First-principles data

crystal  space group  system  theory  remark  result
Ti2Ni  Fd-3m, No. 227  pressure: 3 GPa  GGA-PBEsol  doubtful: the average over energy may be far from the value at the Fermi level itself, and can even change the other way  density of states N(E) averaged over approximately EF ± 0.4 eV 1.446 states/eV per atom
LaIr3  R-3m  -  GGA-PBE  doubtful: the average over energy may be far from the value at the Fermi level itself, and can even change the other way  density of states N(E) averaged over approximately EF ± 0.4 eV 0.866 states/eV per atom
Nb2MoO6  P42/mnm, No. 136  uniaxially strained by -1.5% along [001]  r²SCAN  -  density of states N(E) averaged over approximately EF ± 0.4 eV 0.358 states/eV per atom; strain energy 2.486 meV per atom; applied uniaxial stress (σ > 0 for tension) -4.656 GPa
TaNbSe5  Cmcm, No. 63  -  GGA-PBEsol  -  density of states N(E) averaged over approximately EF ± 0.4 eV 0.531 states/eV per atom
MnO  I-4m2, No. 119  biaxially strained by -1.5% in the (001) plane  LDA  doubtful: the average over energy may be far from the value at the Fermi level itself, and can even change the other way  density of states N(E) averaged over approximately EF ± 0.4 eV 0.126 states/eV per atom
HfZrVN3  P3m1, No. 156  cell parameters taken from HfZrNbN3  r2SCAN+SOC  -  density of states N(E) averaged over approximately EF ± 0.4 eV 0.465 states/eV per atom
Fe3SSe2  P4/nmm  -0.8% biaxial strain in the (001) plane  rev-vdW-DF2  -  density of states N(E) averaged over approximately EF ± 0.4 eV 0.735 states/eV per atom; spin polarization ratio near the Fermi energy -1.67 %; maximum atom-resolved spin moment 0.068 μB; strain energy 1.415 meV per atom; mean in-plane stress σ∥ (positive = tensile) -1.443 GPa
HfZr2TiN4  Cm  -  LDA  -  density of states N(E) averaged over approximately EF ± 0.4 eV 0.305 states/eV per atom
Ti6AlSiC4  P-6m2, No. 187  -  optB88-vdW  -  density of states N(E) averaged over approximately EF ± 0.4 eV 0.320 states/eV per atom
ordered Si1.5Ge0.5C  P3m1, No. 156  pressure: 10 GPa  r²SCAN  -  density of states N(E) averaged over approximately EF ± 0.4 eV 0.156 states/eV per atom
HfPd6Ge3Si3  P-6m2, No. 187  -  r²SCAN  -  density of states N(E) averaged over approximately EF ± 0.4 eV 0.429 states/eV per atom
Ti3WSi8  Amm2  +2% uniaxial strain along [100]  GGA-PBE  -  density of states N(E) averaged over approximately EF ± 0.4 eV 0.426 states/eV per atom; strain energy 3.954 meV per atom; applied uniaxial stress (σ > 0 for tension) 4.403 GPa
W2GeSiO8  Pmmm  +6.75% shear strain between [001] and [100]  rev-vdW-DF2  -  density of states N(E) averaged over approximately EF ± 0.4 eV 0.322 states/eV per atom; strain energy 19.40 meV per atom; σ_shear 9.049 GPa
Ga2NAs  F-43m, No. 216  -  WC  -  density of states N(E) averaged over approximately EF ± 0.4 eV 0.218 states/eV per atom
HfZrTiN3  P3m1, No. 156  biaxially strained by -1.6% in the (0001) plane  GGA-PBEsol  -  density of states N(E) averaged over approximately EF ± 0.4 eV 0.333 states/eV per atom; strain energy 8.958 meV per atom; mean in-plane stress σ∥ (positive = tensile) -8.249 GPa
Na2ReSe4  P-62m, No. 189  -  GGA-PBE  -  density of states N(E) averaged over approximately EF ± 0.4 eV 0.610 states/eV per atom
NbRu2IrO8  Imm2, No. 44  pressure: 10 GPa  r2SCAN+D3(BJ)-ATM  -  density of states N(E) averaged over approximately EF ± 0.4 eV 0.437 states/eV per atom
TiVO4  P21/c  -  vdW-DF-C09  doubtful  density of states N(E) averaged over approximately EF ± 0.4 eV 0.417 states/eV per atom; spin polarization ratio near the Fermi energy 77.27 %
MoReS2Te2  P3m1, No. 156  biaxially strained by +0.5% in the (0001) plane  PBE+D3(BJ)  -  density of states N(E) averaged over approximately EF ± 0.4 eV 0.467 states/eV per atom; strain energy 0.511 meV per atom; mean in-plane stress σ∥ (positive = tensile) 0.764 GPa
ordered InAs0.5Sb0.5  P4mm, No. 99  P4mm symmetry prior to optimization  PBEsol+D3(BJ)  doubtful  density of states N(E) averaged over approximately EF ± 0.4 eV 0.368 states/eV per atom
ordered RuGe0.125Si0.875  Cm, No. 8  -  LDA  -  density of states N(E) averaged over approximately EF ± 0.4 eV 0.656 states/eV per atom
TaVSn2S6TeSe  P3m1, No. 156  (0001) plane strained biaxially by +2.4%, remaining dimensions unchanged  vdW-DF-cx  -  density of states N(E) averaged over approximately EF ± 0.4 eV 0.430 states/eV per atom; spin polarization ratio near the Fermi energy 38.93 %; maximum atom-resolved spin moment 1.409 μB
MoCr3O8  P2/m, No. 10  uniaxially strained by -0.8% along [001]  GGA-PBEsol  -  density of states N(E) averaged over approximately EF ± 0.4 eV 0.356 states/eV per atom; spin polarization ratio near the Fermi energy 56.04 %; maximum atom-resolved spin moment 2.302 μB; strain energy 0.361 meV per atom; applied uniaxial stress (σ > 0 for tension) -1.263 GPa
In  R-3m  -  WC  -  density of states N(E) averaged over approximately EF ± 0.4 eV 0.442 states/eV per atom
Nb2S5  Pmm2, No. 25  -  GGA-PBE  -  density of states N(E) averaged over approximately EF ± 0.4 eV 0.376 states/eV per atom
ordered NiGe0.125Si0.875  Pm, No. 6  uniaxially strained by +1.5% along [100]  GGA-PBEsol  -  density of states N(E) averaged over approximately EF ± 0.4 eV 0.274 states/eV per atom; applied uniaxial stress (σ > 0 for tension) 2.503 GPa
Pt3IrSi4  Cm, No. 8  uniaxially strained by -0.5% along [001]  vdW-DF2  -  density of states N(E) averaged over approximately EF ± 0.4 eV 0.231 states/eV per atom
MoIrSiGe  Pmm2  -  r²SCAN  -  density of states N(E) averaged over approximately EF ± 0.4 eV 0.506 states/eV per atom
CoNi3Si8  Pmmm  +1% biaxial strain in the (001) plane  GGA-PBE  -  density of states N(E) averaged over approximately EF ± 0.4 eV 0.220 states/eV per atom; strain energy 2.205 meV per atom; mean in-plane stress σ∥ (positive = tensile) 2.681 GPa
Ti3TaNb2C6  P2/m, No. 10  [100]–[001] shear strain: +4.5%  GGA-PBE  -  density of states N(E) averaged over approximately EF ± 0.4 eV 0.307 states/eV per atom
KCoF3  P4/mmm, No. 123  -  LDA  doubtful  density of states N(E) averaged over approximately EF ± 0.4 eV 0.688 states/eV per atom
WTi2SnS8  C2/m  -  GGA-PBEsol  -  density of states N(E) averaged over approximately EF ± 0.4 eV 0.386 states/eV per atom